1. HfO2, polar orthorhombic phase (Pca21), coherent with the (101) plane of the polar phase at 0% biaxial strain, in its own most stable orientation: r2SCAN+rVV10 effective coordination number of Hf 6.8, mean bond length of Hf 2.132 Å, effective coordination number of O 3.4, mean bond length of O 2.131 Å